[r2SCAN] Si3Ge (P-4m2) with a substitutional As concentration of 3.8×10²⁰/cm³ (1.04% of Si lattice sites), ordered alloy, neutral dopants (periodic supercell), site neighbored by 2 Si and 2 Ge, pristine r2SCAN lattice, site symmetry mm2, spin-orbit coupling excluded (remark: the same calculation in HSE06 missed its lab check; another form is close in energy, and other methods may prefer it): m*_opt (undoped host, rigid bands, same electron concentration) = 0.432 mₑ, unscreened Drude plasma frequency of the pure host with equivalent rigid-band electron doping = 1.10 eV
[HSE06 on r²SCAN geometries] GaP (F-43m) with Sn on 3.12% of the Ga sites (7.7×10²⁰ cm⁻³), periodic array of neutral dopants, at the undoped r2SCAN lattice, no spin-orbit coupling (remark: this method missed its lab check): m*_opt (undoped host, rigid bands, same electron concentration) = 0.420 mₑ, unscreened Drude plasma frequency of the pure host with equivalent rigid-band electron doping = 1.59 eV
[HSE06 on r²SCAN geometries] GaP (F-43m) with Cd on 3.12% of the Ga sites (7.7×10²⁰ cm⁻³), periodic array of neutral dopants, at the undoped r2SCAN lattice, no spin-orbit coupling (remark: this method missed its lab check): rigid-band m*_opt of the dopant-free host at matched hole concentration = 0.451 mₑ, bare plasma energy for the same number of holes in the rigid bands of the undoped host = 1.54 eV
[LAK on r²SCAN geometries] Ge_B-doped cubic BN (F-43m) at 6.25% B-site occupancy (5.3×10^21 cm^-3), non-SOC calculation, ordered array of neutral impurities, host at its undoped r2SCAN lattice constants (remark: the same calculation in HSE06 missed its lab check): m*_opt (undoped host, rigid bands, same electron concentration) = 0.487 mₑ, unscreened Drude plasma frequency of the pure host with equivalent rigid-band electron doping = 3.88 eV
[TASK on r²SCAN geometries] AlP (F-43m) with S on 3.12% of the P sites (7.6×10²⁰ cm⁻³), periodic array of neutral dopants, at the undoped r2SCAN lattice, no spin-orbit coupling (remark: the same calculation in HSE06 missed its lab check): m*_opt (undoped host, rigid bands, same electron concentration) = 0.405 mₑ, unscreened Drude plasma frequency of the pure host with equivalent rigid-band electron doping = 1.61 eV
[HSE06 on r²SCAN geometries] silicon-doped GaP (F-43m) with a dopant concentration of 7.7×10²⁰ atoms/cm³ (3.12% of the gallium replaced), non-SOC calculation, ordered array of neutral impurities, host at its undoped r2SCAN lattice constants (remark: this method missed its lab check): m*_opt (undoped host, rigid bands, same electron concentration) = 0.420 mₑ, unscreened Drude plasma frequency of the pure host with equivalent rigid-band electron doping = 1.59 eV
[r2SCAN] InAlP2 (P-4m2) with a substitutional Si concentration of 3.4×10²⁰/cm³ (3.12% of In lattice sites), non-SOC calculation, ordered alloy host at its undoped r2SCAN lattice constants, periodic neutral impurity array (remark: the same calculation in HSE06 missed its lab check; the sampled k-points may miss some valleys): electron optical effective mass (undoped host, same electron concentration, jellium background) = 0.427 mₑ, unscreened plasma frequency of the undoped host with the same number of electrons in a jellium background = 1.05 eV
[TASK on r²SCAN+rVV10 geometries] P-doped 2H-MoS2 (P63/mmc) with 1.56% of S sites substituted (5.8×10²⁰ cm⁻³), layered bulk, periodic dopants (q = 0), undoped r2SCAN+rVV10 cell, w/o SOC (remark: the same calculation in HSE06 missed its lab check): m*_h,opt of the undoped host at matched carrier density with jellium compensation = 0.813 mₑ, bare plasma frequency ω_p of the pristine host at equal hole density in a uniform neutralising background = 0.989 eV
[LAK on r²SCAN geometries] sulfur-doped 3C-SiC (F-43m) with [S_Si] = 7.6×10²⁰ cm⁻³ (1.56% of that sublattice), periodic impurity array (q = 0), undoped r2SCAN latt. params., site sym. -43m, w/o SOC (remark: the same calculation in HSE06 missed its lab check; another form is close in energy, and other methods may prefer it): m*_opt (undoped host, rigid bands, same electron concentration) = 0.379 mₑ, unscreened Drude plasma frequency of the pure host with equivalent rigid-band electron doping = 2.34 eV